Relaxed structures from a DFT study of the reaction OH* + EtSH → SEt* + H2O (surface group's replacement) on amorphous InGaZnO4 with 6.9 OH per nm²

They can include metastable forms, forms that only their symmetry keeps from distorting, and reference structures, such as a clean host or a free molecule. Many lattices were held, and may come from another functional. Learned potentials proposed many of the starting structures, and made any amorphous part.

A slab (2 C, 12 Ga, 20 H, 12 In, 55 O, 1 S and 12 Zn atoms), relaxed in r2SCAN+rVV10 with the first 49 atoms held:
114
Lattice="10.829 0 0 0.3179 10.7511 0 0 0 27.5" pbc="T T F"
H 6.159 1.301 6.038
H 9.985 6.903 6
O 6.706 1.677 6.732
H 1.831 8.44 6.737
O 10.09 6.826 6.95
O 8.868 9.608 7.05
H 6.772 5.285 7.134
O 2.513 8.651 7.381
H 3.297 10.146 7.561
Zn 3.717 7.121 7.902
Zn 6.086 3.032 8.03
O 6.423 4.947 7.963
O 2.601 5.678 8.016
In 7.698 0.346 8.124
Zn 0.766 6.134 8.088
Ga 9.493 8.29 8.071
O 3.888 10.652 8.162
O 5.386 7.717 8.442
O 4.489 2.702 9.114
O 0.259 7.92 9.051
O 1.716 3.176 9.243
Zn 1.709 9.127 9.236
Ga 4.83 9.322 9.173
O 7.258 2.042 9.269
In 2.622 1.39 9.402
H 9.552 5.044 9.396
O 10.501 5.272 9.447
O 6.345 10.305 9.376
O 8.415 7.617 9.45
In 3.377 4.463 9.578
In 6.727 6.307 9.645
O 9.246 10.389 9.787
O 0.994 0.127 9.881
O 3.435 8.629 10.243
In 5.629 1.426 10.6
O 8.09 4.944 10.619
O 4.987 5.459 10.582
Ga 10.218 0.599 10.681
O 9.913 2.411 10.734
Zn 8.079 2.971 10.749
In 10.23 7.105 10.838
In 7.68 9.351 10.783
In 0.573 3.853 10.89
O 3.678 0.929 11.12
O 2.184 5.177 11.183
Zn 4.381 7.154 11.381
O 6.287 7.765 11.385
O 6.467 2.804 11.964
Zn 2.419 8.977 11.968
O 0.566 8.499 11.893
O 6.602 0.081 11.993
O 1.533 2.343 12.104
O 10.392 5.504 12.202
Zn 5.677 4.578 12.287
O 9.951 0.341 12.531
Ga 8.679 4.934 12.514
O 8.765 8.313 12.47
Ga 2.894 1.195 12.869
O 3.325 7.332 12.912
Ga 7.113 7.526 13.078
Ga 10.279 9.335 13.1
O 7.143 5.702 13.206
O 8.841 3.226 13.288
In 2.33 5.435 13.263
O 3.042 10.103 13.333
In 10.729 2.201 13.427
In 6.629 1.333 13.587
O 4.27 4.615 13.665
O 4.468 1.616 13.883
Zn 4.128 8.642 14.134
O 6.031 8.492 14.218
O 1.606 1.326 14.442
O 1.034 4.088 14.477
Ga 4.706 3.216 14.75
O 1.357 6.668 14.784
O 10.792 9.614 14.86
O 6.588 2.974 15.01
O 7.494 0.081 15.086
Ga 8.431 3.458 15.194
O 9.234 5.169 15.155
Zn 1.891 10.283 15.168
H 1.909 7.323 15.265
O 9.843 2.181 15.521
Ga 7.096 9.214 15.539
Ga 0.249 5.41 15.644
O 8.336 7.859 15.602
O 2.952 8.701 15.744
Zn 9.3 0.369 15.768
In 1.401 2.545 16.081
O 3.556 3.219 16.261
Zn 10.256 8.405 16.277
H 3.445 4.105 16.629
Ga 8.564 6.282 16.599
H 3.392 8.812 16.594
O 1.43 0.651 17.023
O 10.371 6.654 16.989
O 0.958 4.314 17.134
O 6.161 9.197 17.154
H 6.314 1.887 17.313
H 5.696 4.307 17.295
O 9.97 10.05 17.383
H 0.66 0.384 17.548
S 8.083 4.187 17.596
H 6.099 10.067 17.563
H 0.426 4.397 17.934
H 6.915 8.05 17.866
C 6.343 3.897 18.073
O 7.517 7.27 18.142
H 9.312 9.986 18.081
C 6.101 2.408 18.252
H 5.056 2.224 18.517
H 7.058 6.717 18.782
H 6.745 2.006 19.039
H 6.151 4.436 19.007

A slab (2 C, 12 Ga, 20 H, 12 In, 55 O, 1 S and 12 Zn atoms), relaxed in r2SCAN+rVV10 with the first 49 atoms held:
114
Lattice="10.829 0 0 0.3179 10.7511 0 0 0 27.5" pbc="T T F"
H 6.159 1.301 6.038
H 9.985 6.903 6
O 6.706 1.677 6.732
H 1.831 8.44 6.737
O 10.09 6.826 6.95
O 8.868 9.608 7.05
H 6.772 5.285 7.134
O 2.513 8.651 7.381
H 3.297 10.146 7.561
Zn 3.717 7.121 7.902
Zn 6.086 3.032 8.03
O 6.423 4.947 7.963
O 2.601 5.678 8.016
In 7.698 0.346 8.124
Zn 0.766 6.134 8.088
Ga 9.493 8.29 8.071
O 3.888 10.652 8.162
O 5.386 7.717 8.442
O 4.489 2.702 9.114
O 0.259 7.92 9.051
O 1.716 3.176 9.243
Zn 1.709 9.127 9.236
Ga 4.83 9.322 9.173
O 7.258 2.042 9.269
In 2.622 1.39 9.402
H 9.552 5.044 9.396
O 10.501 5.272 9.447
O 6.345 10.305 9.376
O 8.415 7.617 9.45
In 3.377 4.463 9.578
In 6.727 6.307 9.645
O 9.246 10.389 9.787
O 0.994 0.127 9.881
O 3.435 8.629 10.243
In 5.629 1.426 10.6
O 8.09 4.944 10.619
O 4.987 5.459 10.582
Ga 10.218 0.599 10.681
O 9.913 2.411 10.734
Zn 8.079 2.971 10.749
In 10.23 7.105 10.838
In 7.68 9.351 10.783
In 0.573 3.853 10.89
O 3.678 0.929 11.12
O 2.184 5.177 11.183
Zn 4.381 7.154 11.381
O 6.287 7.765 11.385
O 6.467 2.804 11.964
Zn 2.419 8.977 11.968
O 0.576 8.49 11.89
O 6.6 0.081 11.987
O 1.539 2.355 12.109
O 10.387 5.509 12.218
Zn 5.676 4.583 12.293
O 8.784 8.313 12.428
O 9.956 0.339 12.527
Ga 8.669 4.925 12.487
Ga 2.905 1.198 12.869
O 3.312 7.326 12.911
Ga 7.138 7.543 13.086
Ga 10.288 9.33 13.091
O 7.169 5.713 13.224
O 8.863 3.242 13.293
In 2.305 5.441 13.273
O 3.057 10.105 13.326
In 10.746 2.186 13.431
In 6.595 1.31 13.591
O 4.257 4.617 13.656
O 4.468 1.634 13.891
Zn 4.132 8.625 14.136
O 6.032 8.519 14.188
O 1.65 1.344 14.442
O 0.995 4.094 14.516
Ga 4.713 3.24 14.757
O 1.327 6.647 14.821
O 10.846 9.636 14.834
O 6.586 2.965 15.021
O 7.466 0.1 15.109
Ga 8.422 3.332 15.185
Zn 1.938 10.301 15.169
H 1.893 7.309 15.28
O 9.157 5.006 15.426
O 8.433 7.961 15.374
O 9.868 2.117 15.481
Ga 7.074 9.212 15.552
Zn 9.295 0.32 15.744
Ga 0.228 5.386 15.723
O 2.95 8.687 15.738
In 1.446 2.554 16.086
Zn 10.342 8.424 16.243
O 3.582 3.237 16.274
Ga 8.501 6.431 16.414
H 3.421 8.763 16.576
H 3.528 4.106 16.694
O 1.473 0.668 17.027
H 6.085 1.217 16.983
O 10.308 6.688 16.966
O 6.165 8.983 17.123
O 0.967 4.305 17.179
O 10.013 10.043 17.368
H 0.692 0.401 17.537
O 7.113 6.134 17.523
H 5.822 3.652 17.589
H 6.068 9.792 17.632
H 6.653 6.979 17.659
S 8.11 3.072 17.908
C 5.859 1.521 18.01
H 0.509 4.384 18.021
H 9.36 9.975 18.07
H 4.778 1.45 18.157
C 6.321 2.944 18.249
H 8.19 4.384 18.201
H 6.356 0.835 18.705
H 6.166 3.253 19.284

A slab (2 C, 12 Ga, 20 H, 12 In, 55 O, 1 S and 12 Zn atoms), relaxed in r2SCAN+rVV10 with the first 49 atoms held:
114
Lattice="10.829 0 0 0.3179 10.7511 0 0 0 27.5" pbc="T T F"
H 6.159 1.301 6.038
H 9.985 6.903 6
O 6.706 1.677 6.732
H 1.831 8.44 6.737
O 10.09 6.826 6.95
O 8.868 9.608 7.05
H 6.772 5.285 7.134
O 2.513 8.651 7.381
H 3.297 10.146 7.561
Zn 3.717 7.121 7.902
Zn 6.086 3.032 8.03
O 6.423 4.947 7.963
O 2.601 5.678 8.016
In 7.698 0.346 8.124
Zn 0.766 6.134 8.088
Ga 9.493 8.29 8.071
O 3.888 10.652 8.162
O 5.386 7.717 8.442
O 4.489 2.702 9.114
O 0.259 7.92 9.051
O 1.716 3.176 9.243
Zn 1.709 9.127 9.236
Ga 4.83 9.322 9.173
O 7.258 2.042 9.269
In 2.622 1.39 9.402
H 9.552 5.044 9.396
O 10.501 5.272 9.447
O 6.345 10.305 9.376
O 8.415 7.617 9.45
In 3.377 4.463 9.578
In 6.727 6.307 9.645
O 9.246 10.389 9.787
O 0.994 0.127 9.881
O 3.435 8.629 10.243
In 5.629 1.426 10.6
O 8.09 4.944 10.619
O 4.987 5.459 10.582
Ga 10.218 0.599 10.681
O 9.913 2.411 10.734
Zn 8.079 2.971 10.749
In 10.23 7.105 10.838
In 7.68 9.351 10.783
In 0.573 3.853 10.89
O 3.678 0.929 11.12
O 2.184 5.177 11.183
Zn 4.381 7.154 11.381
O 6.287 7.765 11.385
O 6.467 2.804 11.964
Zn 2.419 8.977 11.968
O 0.577 8.49 11.887
O 6.593 0.078 11.985
O 1.54 2.352 12.108
O 10.386 5.511 12.218
Zn 5.673 4.583 12.298
O 8.784 8.314 12.421
O 9.957 0.34 12.525
Ga 8.668 4.926 12.485
Ga 2.907 1.2 12.87
O 3.307 7.323 12.91
Ga 7.14 7.545 13.093
Ga 10.286 9.33 13.082
O 7.167 5.713 13.223
O 8.865 3.241 13.284
In 2.303 5.435 13.277
O 3.056 10.104 13.329
In 10.749 2.184 13.431
In 6.585 1.31 13.586
O 4.257 4.614 13.664
O 4.464 1.638 13.897
Zn 4.126 8.621 14.134
O 6.024 8.52 14.196
O 1.654 1.346 14.449
O 0.985 4.087 14.512
Ga 4.715 3.241 14.773
O 1.33 6.629 14.836
O 10.85 9.631 14.824
O 6.585 2.958 15.026
O 7.474 0.103 15.083
Ga 8.419 3.316 15.17
Zn 1.934 10.3 15.163
H 1.891 7.297 15.29
O 8.429 7.944 15.321
O 9.143 4.992 15.422
O 9.857 2.099 15.474
Ga 7.097 9.216 15.536
Zn 9.296 0.303 15.739
Ga 0.214 5.37 15.729
O 2.94 8.683 15.738
In 1.443 2.556 16.092
Zn 10.346 8.407 16.21
O 3.575 3.228 16.282
Ga 8.482 6.429 16.388
H 3.375 8.745 16.596
H 3.568 4.071 16.753
O 10.282 6.685 16.949
O 1.439 0.655 17.018
H 6.077 1.419 17.069
O 0.921 4.281 17.197
O 6.336 9.045 17.189
O 7.05 6.151 17.448
O 9.927 9.997 17.367
H 0.691 0.4 17.576
H 6.62 7.004 17.622
H 6.053 9.885 17.562
S 8.331 3.287 17.911
H 0.328 4.268 17.958
H 9.182 9.815 17.951
C 6.013 1.716 18.119
H 7.45 4.302 18.093
H 5.404 2.621 18.166
H 8.034 1.065 18.585
H 5.487 0.943 18.693
C 7.391 1.942 18.705
H 7.348 2.173 19.771

A slab (2 C, 12 Ga, 20 H, 12 In, 55 O, 1 S and 12 Zn atoms), relaxed in r2SCAN+rVV10 with the first 49 atoms held:
114
Lattice="10.829 0 0 0.3179 10.7511 0 0 0 27.5" pbc="T T F"
H 6.159 1.301 6.038
H 9.985 6.903 6
O 6.706 1.677 6.732
H 1.831 8.44 6.737
O 10.09 6.826 6.95
O 8.868 9.608 7.05
H 6.772 5.285 7.134
O 2.513 8.651 7.381
H 3.297 10.146 7.561
Zn 3.717 7.121 7.902
Zn 6.086 3.032 8.03
O 6.423 4.947 7.963
O 2.601 5.678 8.016
In 7.698 0.346 8.124
Zn 0.766 6.134 8.088
Ga 9.493 8.29 8.071
O 3.888 10.652 8.162
O 5.386 7.717 8.442
O 4.489 2.702 9.114
O 0.259 7.92 9.051
O 1.716 3.176 9.243
Zn 1.709 9.127 9.236
Ga 4.83 9.322 9.173
O 7.258 2.042 9.269
In 2.622 1.39 9.402
H 9.552 5.044 9.396
O 10.501 5.272 9.447
O 6.345 10.305 9.376
O 8.415 7.617 9.45
In 3.377 4.463 9.578
In 6.727 6.307 9.645
O 9.246 10.389 9.787
O 0.994 0.127 9.881
O 3.435 8.629 10.243
In 5.629 1.426 10.6
O 8.09 4.944 10.619
O 4.987 5.459 10.582
Ga 10.218 0.599 10.681
O 9.913 2.411 10.734
Zn 8.079 2.971 10.749
In 10.23 7.105 10.838
In 7.68 9.351 10.783
In 0.573 3.853 10.89
O 3.678 0.929 11.12
O 2.184 5.177 11.183
Zn 4.381 7.154 11.381
O 6.287 7.765 11.385
O 6.467 2.804 11.964
Zn 2.419 8.977 11.968
O 0.558 8.51 11.889
O 6.575 0.066 11.984
O 1.541 2.365 12.127
O 10.406 5.538 12.217
Zn 5.669 4.57 12.296
Ga 8.682 4.974 12.446
O 9.961 0.345 12.536
O 8.76 8.309 12.491
Ga 2.897 1.197 12.875
O 3.305 7.321 12.905
Ga 7.094 7.529 13.069
Ga 10.282 9.339 13.115
O 8.903 3.291 13.209
O 7.175 5.703 13.221
In 2.317 5.423 13.286
O 3.05 10.107 13.322
In 10.755 2.187 13.467
In 6.56 1.27 13.608
O 4.274 4.614 13.675
O 4.458 1.649 13.896
Zn 4.113 8.628 14.134
O 6.02 8.405 14.249
O 1.624 1.32 14.464
O 0.993 4.073 14.526
Ga 4.734 3.243 14.793
O 1.356 6.603 14.85
O 10.789 9.589 14.88
O 7.456 0.006 15.046
O 6.612 2.945 15.031
Ga 8.411 3.402 15.031
Zn 1.898 10.277 15.212
H 1.874 7.285 15.319
O 9.737 2.138 15.472
O 9.135 5.027 15.482
Zn 9.231 0.327 15.75
Ga 0.22 5.361 15.745
Ga 6.909 9.24 15.653
O 3.01 8.735 15.782
O 8.235 8.017 16.005
In 1.548 2.553 16.11
O 3.628 3.2 16.305
Zn 10.221 8.468 16.379
H 3.657 9.034 16.449
H 3.993 6.893 16.641
Ga 8.522 6.328 16.699
H 3.671 4.051 16.799
O 5.562 9.553 16.854
O 1.463 0.662 17.036
O 10.367 6.681 17
H 5.549 10.472 17.143
O 0.892 4.234 17.2
O 10.047 10.154 17.424
H 0.663 0.421 17.531
S 4.107 6.061 17.693
O 7.409 5.51 17.831
H 0.331 4.215 17.982
H 1.794 6.67 17.963
H 6.619 6.021 18.053
H 9.394 10.119 18.13
H 3.015 8.819 18.487
C 2.663 6.683 18.625
C 2.879 8.048 19.249
H 2.495 5.919 19.389
H 2 8.32 19.842
H 3.755 8.056 19.901

A slab (2 C, 12 Ga, 20 H, 12 In, 55 O, 1 S and 12 Zn atoms), relaxed in r2SCAN+rVV10 with the first 49 atoms held:
114
Lattice="10.829 0 0 0.3179 10.7511 0 0 0 27.5" pbc="T T F"
H 6.159 1.301 6.038
H 9.985 6.903 6
O 6.706 1.677 6.732
H 1.832 8.44 6.737
O 10.09 6.826 6.95
O 8.868 9.608 7.05
H 6.772 5.285 7.134
O 2.513 8.651 7.381
H 3.297 10.146 7.561
Zn 3.717 7.121 7.902
Zn 6.086 3.032 8.03
O 6.423 4.947 7.963
O 2.601 5.678 8.016
In 7.698 0.346 8.124
Zn 0.766 6.134 8.088
Ga 9.493 8.29 8.071
O 3.888 10.652 8.162
O 5.386 7.717 8.442
O 4.489 2.702 9.114
O 0.259 7.92 9.051
O 1.716 3.176 9.243
Zn 1.709 9.127 9.236
Ga 4.83 9.322 9.173
O 7.258 2.042 9.269
In 2.622 1.39 9.402
H 9.552 5.044 9.396
O 10.501 5.272 9.447
O 8.415 7.617 9.45
O 6.345 10.305 9.376
In 3.377 4.463 9.578
In 6.727 6.307 9.645
O 9.246 10.39 9.787
O 0.994 0.127 9.881
O 3.435 8.628 10.243
In 5.629 1.426 10.6
O 8.09 4.944 10.619
O 4.987 5.459 10.582
Ga 10.218 0.599 10.681
O 9.913 2.411 10.734
Zn 8.079 2.971 10.749
In 10.23 7.105 10.838
In 7.68 9.351 10.783
In 0.573 3.853 10.89
O 3.678 0.929 11.12
O 2.184 5.177 11.183
Zn 4.381 7.154 11.381
O 6.286 7.765 11.385
O 6.467 2.804 11.964
Zn 2.419 8.978 11.968
O 0.573 8.494 11.889
O 6.596 0.079 11.984
O 1.539 2.357 12.113
O 10.387 5.511 12.217
Zn 5.673 4.581 12.301
O 8.781 8.316 12.442
O 9.963 0.343 12.531
Ga 8.67 4.924 12.484
Ga 2.905 1.196 12.868
O 3.314 7.327 12.912
Ga 7.13 7.542 13.081
Ga 10.29 9.333 13.097
O 7.173 5.714 13.227
O 8.878 3.251 13.307
In 2.302 5.443 13.273
O 3.057 10.103 13.327
In 10.756 2.189 13.446
In 6.593 1.31 13.588
O 4.249 4.615 13.658
O 4.466 1.631 13.881
Zn 4.136 8.626 14.138
O 6.039 8.505 14.205
O 1.659 1.345 14.451
O 1.001 4.096 14.526
Ga 4.71 3.233 14.754
O 1.313 6.661 14.809
O 10.849 9.635 14.841
O 6.581 2.985 14.979
O 7.486 0.097 15.08
Ga 8.429 3.331 15.194
Zn 1.94 10.302 15.175
H 1.884 7.314 15.271
O 9.883 2.124 15.505
O 9.168 5.001 15.479
O 8.434 7.975 15.452
Ga 7.075 9.231 15.562
Zn 9.298 0.325 15.74
Ga 0.243 5.394 15.736
O 2.954 8.69 15.742
In 1.471 2.558 16.097
O 3.613 3.191 16.288
Zn 10.342 8.439 16.265
Ga 8.519 6.432 16.464
H 3.427 8.772 16.579
H 3.596 4.03 16.766
O 1.454 0.67 17.037
O 10.331 6.695 16.994
O 6.148 9.08 17.13
O 1.052 4.339 17.174
O 10.005 10.068 17.387
H 0.664 0.404 17.531
O 7.128 6.124 17.575
H 6.015 9.923 17.574
S 7.663 2.961 17.674
H 6.928 4.098 17.658
H 6.624 6.946 17.678
H 0.64 4.444 18.037
H 9.31 9.977 18.047
H 9.361 4.496 18.381
H 9.699 2.814 18.84
C 8.929 3.593 18.821
H 7.606 4.655 20.144
C 8.369 3.876 20.201
H 7.922 2.981 20.639
H 9.164 4.227 20.866

A slab (2 C, 12 Ga, 20 H, 12 In, 55 O, 1 S and 12 Zn atoms), relaxed in r2SCAN+rVV10 with the first 49 atoms held:
114
Lattice="10.829 0 0 0.3179 10.7511 0 0 0 27.5" pbc="T T F"
H 6.159 1.301 6.038
H 9.985 6.903 6
O 6.706 1.677 6.732
H 1.831 8.44 6.737
O 10.09 6.826 6.95
O 8.868 9.608 7.05
H 6.772 5.285 7.134
O 2.513 8.651 7.381
H 3.297 10.146 7.561
Zn 3.717 7.121 7.902
Zn 6.086 3.032 8.03
O 6.423 4.947 7.963
O 2.601 5.678 8.016
In 7.698 0.346 8.124
Zn 0.766 6.134 8.088
Ga 9.493 8.29 8.071
O 3.888 10.652 8.162
O 5.386 7.717 8.442
O 4.489 2.702 9.114
O 0.259 7.92 9.051
O 1.716 3.176 9.243
Zn 1.709 9.127 9.236
Ga 4.83 9.322 9.173
O 7.258 2.042 9.269
In 2.622 1.39 9.402
H 9.552 5.044 9.396
O 10.501 5.272 9.447
O 6.345 10.305 9.376
O 8.415 7.617 9.45
In 3.377 4.463 9.578
In 6.727 6.307 9.645
O 9.246 10.389 9.787
O 0.994 0.127 9.881
O 3.435 8.629 10.243
In 5.629 1.426 10.6
O 8.09 4.944 10.619
O 4.987 5.459 10.582
Ga 10.218 0.599 10.681
O 9.913 2.411 10.734
Zn 8.079 2.971 10.749
In 10.23 7.105 10.838
In 7.68 9.351 10.783
In 0.573 3.853 10.89
O 3.678 0.929 11.12
O 2.184 5.177 11.183
Zn 4.381 7.154 11.381
O 6.287 7.765 11.385
O 6.467 2.804 11.964
Zn 2.419 8.977 11.968
O 0.574 8.493 11.889
O 6.595 0.079 11.984
O 1.536 2.356 12.112
O 10.387 5.51 12.218
Zn 5.673 4.581 12.3
O 8.781 8.315 12.436
O 9.959 0.342 12.529
Ga 8.669 4.923 12.486
Ga 2.902 1.196 12.866
O 3.312 7.325 12.911
Ga 7.133 7.543 13.083
Ga 10.288 9.333 13.094
O 7.173 5.714 13.227
O 8.875 3.249 13.307
In 2.298 5.443 13.274
O 3.056 10.102 13.328
In 10.75 2.186 13.444
In 6.588 1.308 13.587
O 4.248 4.616 13.656
O 4.462 1.63 13.882
Zn 4.134 8.624 14.138
O 6.036 8.51 14.2
O 1.652 1.343 14.447
O 0.999 4.095 14.525
Ga 4.707 3.234 14.752
O 1.306 6.66 14.811
O 10.849 9.634 14.837
O 6.576 2.982 14.979
O 7.489 0.1 15.078
Ga 8.422 3.326 15.195
Zn 1.939 10.298 15.17
H 1.881 7.31 15.274
O 8.436 7.97 15.416
O 9.876 2.123 15.509
O 9.162 4.995 15.472
Ga 7.082 9.23 15.552
Zn 9.3 0.323 15.745
Ga 0.235 5.389 15.734
O 2.952 8.684 15.741
In 1.475 2.558 16.092
O 3.612 3.193 16.288
Zn 10.343 8.428 16.251
Ga 8.507 6.432 16.441
H 3.42 8.767 16.58
H 3.599 4.03 16.769
O 1.47 0.663 17.027
O 10.314 6.691 16.987
O 6.182 9.071 17.134
O 1.039 4.332 17.173
O 10.007 10.051 17.381
H 0.695 0.385 17.538
O 7.086 6.145 17.519
H 6.896 4.171 17.603
H 6.603 6.98 17.629
H 6.034 9.914 17.574
S 7.599 3.015 17.685
H 0.631 4.427 18.038
H 9.314 9.959 18.042
H 10.274 2.111 18.339
H 9.348 4.492 18.414
C 8.837 3.64 18.87
C 9.796 2.522 19.233
H 9.276 1.702 19.734
H 8.297 4.008 19.745
H 10.577 2.884 19.908

A slab (2 C, 12 Ga, 18 H, 12 In, 54 O, 1 S and 12 Zn atoms), relaxed in r2SCAN+rVV10 with the first 49 atoms held:
111
Lattice="10.829 0 0 0.3179 10.7511 0 0 0 27.5" pbc="T T F"
H 6.159 1.301 6.038
H 9.985 6.903 6
O 6.706 1.677 6.732
H 1.831 8.44 6.737
O 10.09 6.826 6.95
O 8.868 9.608 7.05
H 6.772 5.285 7.134
O 2.513 8.651 7.381
H 3.297 10.146 7.561
Zn 3.717 7.121 7.902
Zn 6.086 3.032 8.03
O 6.423 4.947 7.963
O 2.601 5.678 8.016
In 7.698 0.346 8.124
Zn 0.766 6.134 8.088
Ga 9.493 8.29 8.071
O 3.888 10.652 8.162
O 5.386 7.717 8.442
O 4.489 2.702 9.114
O 0.259 7.92 9.051
O 1.716 3.176 9.243
Zn 1.709 9.127 9.236
Ga 4.83 9.322 9.173
O 7.258 2.042 9.269
In 2.622 1.39 9.402
H 9.552 5.044 9.396
O 10.501 5.272 9.447
O 6.345 10.305 9.376
O 8.415 7.617 9.45
In 3.377 4.463 9.578
In 6.727 6.307 9.645
O 9.246 10.389 9.787
O 0.994 0.127 9.881
O 3.435 8.629 10.243
In 5.629 1.426 10.6
O 8.09 4.944 10.619
O 4.987 5.459 10.582
Ga 10.218 0.599 10.681
O 9.913 2.411 10.734
Zn 8.079 2.971 10.749
In 10.23 7.105 10.838
In 7.68 9.351 10.783
In 0.573 3.853 10.89
O 3.678 0.929 11.12
O 2.184 5.177 11.183
Zn 4.381 7.154 11.381
O 6.287 7.765 11.385
O 6.467 2.804 11.964
Zn 2.419 8.977 11.968
O 0.563 8.507 11.885
O 6.579 0.073 11.971
O 1.543 2.362 12.125
O 10.403 5.532 12.219
Zn 5.669 4.577 12.295
Ga 8.676 4.976 12.447
O 9.96 0.344 12.531
O 8.767 8.311 12.457
Ga 2.896 1.192 12.873
O 3.3 7.319 12.906
Ga 7.109 7.549 13.094
Ga 10.277 9.335 13.101
O 8.898 3.283 13.205
O 7.174 5.714 13.227
In 2.296 5.432 13.283
O 3.042 10.106 13.333
In 10.754 2.177 13.451
In 6.547 1.263 13.597
O 4.261 4.613 13.669
O 4.452 1.644 13.902
O 6.002 8.501 14.203
Zn 4.095 8.612 14.16
O 1.635 1.334 14.47
O 0.962 4.072 14.534
Ga 4.73 3.245 14.78
O 1.317 6.61 14.833
O 10.806 9.61 14.853
O 7.473 0.018 15.011
O 6.601 2.93 15.043
Ga 8.405 3.357 15.021
Zn 1.887 10.287 15.197
H 1.857 7.294 15.291
O 9.758 2.123 15.474
O 9.123 4.954 15.528
O 8.332 7.925 15.559
Ga 6.999 9.21 15.613
Zn 9.238 0.314 15.747
O 2.904 8.68 15.746
Ga 0.206 5.371 15.757
In 1.471 2.563 16.109
O 3.602 3.206 16.29
Zn 10.25 8.429 16.286
H 4.264 0.51 16.597
Ga 8.472 6.363 16.552
H 3.408 8.757 16.57
H 3.64 4.009 16.824
O 1.402 0.672 17.034
O 10.299 6.676 16.986
H 5.872 1.011 17.135
O 0.972 4.297 17.202
C 4.999 0.41 17.401
O 9.941 10.065 17.388
S 5.833 9.391 17.497
H 0.627 0.424 17.56
O 7.125 5.848 17.617
H 0.492 4.355 18.034
H 6.654 6.595 18.001
H 9.231 9.993 18.036
C 4.406 0.839 18.728
H 4.115 1.892 18.671
H 3.514 0.255 18.963
H 5.13 0.722 19.538

A slab (2 C, 12 Ga, 18 H, 12 In, 54 O, 1 S and 12 Zn atoms), relaxed in r2SCAN+rVV10 with the first 49 atoms held:
111
Lattice="10.829 0 0 0.3179 10.7511 0 0 0 27.5" pbc="T T F"
H 6.159 1.301 6.038
H 9.985 6.903 6
O 6.706 1.677 6.732
H 1.831 8.44 6.737
O 10.09 6.826 6.95
O 8.868 9.608 7.05
H 6.772 5.285 7.134
O 2.513 8.651 7.381
H 3.297 10.146 7.561
Zn 3.717 7.121 7.902
Zn 6.086 3.032 8.03
O 6.423 4.947 7.963
O 2.601 5.678 8.016
In 7.698 0.346 8.124
Zn 0.766 6.134 8.088
Ga 9.493 8.29 8.071
O 3.888 10.652 8.162
O 5.386 7.717 8.442
O 4.489 2.702 9.114
O 0.259 7.92 9.051
O 1.716 3.176 9.243
Zn 1.709 9.127 9.236
Ga 4.83 9.322 9.173
O 7.258 2.042 9.269
In 2.622 1.39 9.402
H 9.552 5.044 9.396
O 10.501 5.272 9.447
O 6.345 10.305 9.376
O 8.415 7.617 9.45
In 3.377 4.463 9.578
In 6.727 6.307 9.645
O 9.246 10.389 9.787
O 0.994 0.127 9.881
O 3.435 8.629 10.243
In 5.629 1.426 10.6
O 8.09 4.944 10.619
O 4.987 5.459 10.582
Ga 10.218 0.599 10.681
O 9.913 2.411 10.734
Zn 8.079 2.971 10.749
In 10.23 7.105 10.838
In 7.68 9.351 10.783
In 0.573 3.853 10.89
O 3.678 0.929 11.12
O 2.184 5.177 11.183
Zn 4.381 7.154 11.381
O 6.287 7.765 11.385
O 6.467 2.804 11.964
Zn 2.419 8.977 11.968
O 0.563 8.508 11.885
O 6.58 0.073 11.972
O 1.543 2.363 12.128
O 10.404 5.532 12.219
Zn 5.669 4.577 12.294
Ga 8.675 4.976 12.447
O 9.96 0.345 12.531
O 8.766 8.312 12.459
Ga 2.894 1.192 12.873
O 3.298 7.319 12.904
Ga 7.106 7.549 13.095
Ga 10.277 9.335 13.101
O 8.899 3.285 13.205
O 7.173 5.714 13.226
In 2.291 5.434 13.282
O 3.041 10.107 13.332
In 10.754 2.179 13.455
In 6.545 1.263 13.597
O 4.256 4.614 13.665
O 4.448 1.646 13.906
O 5.998 8.496 14.204
Zn 4.089 8.612 14.163
O 1.631 1.332 14.474
O 0.962 4.068 14.536
Ga 4.728 3.251 14.778
O 1.308 6.608 14.83
O 10.799 9.61 14.855
O 7.453 0.016 15.023
O 6.598 2.935 15.036
Ga 8.402 3.356 15.02
Zn 1.885 10.288 15.205
H 1.847 7.294 15.287
O 9.749 2.117 15.472
O 9.119 4.953 15.529
O 8.324 7.927 15.574
Ga 6.984 9.204 15.622
Zn 9.227 0.309 15.743
O 2.884 8.67 15.739
Ga 0.203 5.367 15.757
In 1.481 2.562 16.113
O 3.608 3.207 16.295
Zn 10.246 8.428 16.29
H 4.807 0.687 16.387
Ga 8.47 6.359 16.558
H 3.402 8.755 16.554
H 3.646 4.009 16.831
O 1.419 0.675 17.048
O 10.297 6.674 16.987
O 0.974 4.297 17.202
C 5.003 0.404 17.424
O 9.95 10.07 17.386
H 7.01 1.199 17.49
S 5.747 9.36 17.467
H 0.632 0.428 17.559
O 7.124 5.842 17.627
H 4.052 0.481 17.957
C 6.071 1.28 18.047
H 5.762 2.33 18.018
H 0.497 4.353 18.036
H 6.672 6.591 18.03
H 9.255 10.011 18.051
H 6.253 0.997 19.086
